Crystal	Space group	Method	Bulk modulus [GPa]	experiment
Na₂Li₂InVO₆	Cm, No. 8	PET-OMAD-S+D3(BJ) (machine-learned potential)	43	-
NbW	Pm-3m, No. 221	PET-MAD-S 1.6 (machine-learned potential)	163	-
Hf2Sn2TeS3Se4	P1	PET-OMat-S (machine-learned potential)	9	-
diamond cubic Si	Fd-3m	DFT (LDA)	96	bulk modulus = 99 GPa (diamond)
Ti₂N₂O	Cmc2₁, No. 36	MACE-MPA-0 (machine-learned potential)	70	-
Cd₃MgZn₂Te₆	P31m, No. 157	SevenNet-l3i5 (machine-learned potential)	37	-
Mo₃Mn₃Pt₂	P-6m2, No. 187	MACE-MPA-0 (machine-learned potential)	169	-
K4Mg4SbAs3	I4mm	DFT-PBEsol	27	-
Sn3Si5	P-43m	GFN1-xTB (tight binding)	73	-
ordered Sn₀.₂₅Si₀.₇₅SSe	P1, No. 1	MACE-MPA-0 (machine-learned potential)	20	-
cubic perovskite CsPbF₃	-	DFT-PBE	39	-
ordered CaSe₀.₇₅S₀.₂₅	Pm-3m, No. 221	DFT-r2SCAN	54	-
TaNb3C2N2	Pm	SevenNet-0 (machine-learned potential)	287	-
Zr₄CuAuSe₈	F-43m, No. 216	MACE-MPA-0 (machine-learned potential)	69	-
ordered BiScS₁.₅Te₁.₅	Cm, No. 8	PET-OMat-S+D3(BJ) (machine-learned potential)	37	-
cubic antiperovskite Ca₃SnO	-	MACE-MPA-0 (machine-learned potential)	61	-
HfSnGe2O8	I-4	MACE-MPA-0 (machine-learned potential)	197	-
zinc-blende InSb	F-43m	DFT-PBEsol	43	bulk modulus = 46.9 GPa
PtAu	P4/mmm, No. 123	DFT-r2SCAN	207	-
L10 PdAu	-	EAM (force field)	177	-
ordered CuBr₀.₇₅Cl₀.₂₅	P-43m, No. 215	GFN1-xTB (tight binding)	53	-
Ga₂TeS₂	P1, No. 1	PET-OMAD-S (machine-learned potential)	27	-
Fe2Co3Al	P4/mmm	PET-OMat-S (machine-learned potential)	170	-
ordered Sc₀.₅Al₀.₂₅In₀.₂₅N	Cm, No. 8	PET-OMat-S (machine-learned potential)	192	-
Ir₃Co₇	P3m1, No. 156	SevenNet-l3i5 (machine-learned potential)	230	-
CdCoO₂	R-3m, No. 166	MACE-MPA-0 (machine-learned potential)	153	-
ordered InTe₀.₅Se₀.₂₅S₀.₂₅	Pm, No. 6	PET-MAD-S 1.6+D3(BJ) (machine-learned potential)	28	-
Y₆GaBCPb	P4mm, No. 99	PET-OMAD-S (machine-learned potential)	71	-
BeGePAs	R3m, No. 160	PET-OMat-S (machine-learned potential)	72	-
YSc₃In₄O₁₂	R3, No. 146	SevenNet-0 (machine-learned potential)	153	-
ordered W₀.₅Mo₀.₅GeSi	Amm2, No. 38	PET-OMat-S (machine-learned potential)	181	-
HfTiN2	P2/m	PET-OMat-S (machine-learned potential)	253	-